Simulation summary

With PBEsol + transition-state theory with r2SCAN vibrations, we obtain for Al2 Lu1 (space group Fd-3m) (0.2 at.% Lu-rich) (remark: the same calculation in r2SCAN missed its lab check on diffusion in compounds; a lower path may exist) an activation energy for net-transport (not tracer) diffusion of Al at 300 °C of 1.81 eV, a base-10 logarithm of the net-transport diffusion coefficient of aluminum, as distinct from its tracer value, in cm²/s at 100 °C of -26.7, a base-10 logarithm of the net-transport diffusion coefficient of aluminum, as distinct from its tracer value, in cm²/s at 300 °C of -18.2 and a base-10 logarithm of the net-transport diffusion coefficient of aluminum, as distinct from its tracer value, in cm²/s at 400 °C of -15.8.
Calculations on the reaction cyclo[C(CH2CH2)CH(O)CHCHCHCH]* → cyclo[C(CH2CH)CH(O)CHCHCHCH]* + H* on Ru(10-11) with harmonic transition-state theory on rev-vdW-DF2 (remark: this method missed its lab check on barriers) yield a log10 k_f(200 °C) in s⁻¹ of 11.2, a log10 k_f(300 °C) in s⁻¹ of 11.6, a log10 k_f(400 °C) in s⁻¹ of 11.8 and a log10 of the reverse rate coefficient in s⁻¹ per surface site at 300 °C, for unit coverages of the reacting species of 7.4.
Calculations on the gas-phase dissociation GeMe2(tBu)⁻ → GeMe2 + tBu⁻ with ωB97M-V//ωB97X-D3(BJ) (remark: not checked against measurements; a structure keeps a stray imaginary mode) yield a dissociation energy D_0 of 3.12 eV.
Calculations on the reaction Si-O + HF → Si-F + H-O of one molecule with one Si-O bond in borophosphosilicate glass with three B and two P to 14 Si (modelled as Si28B6P4O75) (at one 1.6 Å bond picked for a low transition state, with the attacked Si bonded to 4 O, and the leaving O to 2 Si at an angle of 138° to the bond, at the transition state) with r2SCAN+rVV10 (remark: the glass is a bond-switching model; the highest of 2 saddles) yield a Bader charge on Si at the site of attack of 3.28 e, a net Bader charge on the departing O of -1.58 e, a Bader effective charge of the F atom originating from the molecule of -0.80 e and a QTAIM charge of the transferred H atom of 0.70 e.
With hybrid DFT (HSE06), we obtain for free-standing 2H-MoSe₂ monolayer with Rh at the Mo site (remark: may be a broken-symmetry spin state; such sites, shapes and spins missed their lab check) an overall spin moment when the charge is 0 of 1 μ_B, an overall spin moment when the charge is -1 of 0.0 μ_B and an overall spin moment when the charge is -2 of 1 μ_B.
With rev-vdW-DF2//r2SCAN+rVV10, we obtain for the etch step *CoBr + *Br → CoBr2(g) (the Co is an adatom, and takes Br from the terrace) on Co(0001) with 4.8×10¹⁴ Br/cm² on its terrace (0.84 nm^2 surface supercell) (remark: not checked against measurements; the product is barely a minimum) an energy change of the surface reaction up to the adsorbed products, without desorption of 0.05 eV.
With rev-vdW-DF2, we obtain for bond cleavage in adsorbed SiCl₃N(C(CH₃)(NCH(CH₃)₂))(CH(CH₃)₂) yielding the adsorbates iPr-amd and SiCl₃ on silicon-terminated NiSi₂(111) (iPr-amd: N,N'-diisopropylacetamidinate) (remark: this method missed its lab check; the saddle is mainly another motion than the bond's breaking) an apparent activation barrier, referenced to the gas-phase reactant of 0.40 eV.
Calculations on La1 Sn1 Zn1 (space group P6₃/mmc) (structure optimized with r2SCAN) with PBEsol + Boltzmann transport with a constant mean free path (remark: the same calculation in r2SCAN missed its lab check; the mean Hall coefficient's sign depends on the scattering that is assumed) yield an ordinary Hall coefficient for B ∥ a and ω_cτ ≪ 1 at 295 K (R_H < 0 for electrons) of -20.1 ×10⁻¹⁰ m³/C, a low-field ordinary Hall coeff. (295 K, B ∥ c, n-type negative) of -4.10 ×10⁻¹⁰ m³/C and a directionally averaged low-field Hall coefficient R_0 at T = 295 K of -14.8 ×10⁻¹⁰ m³/C.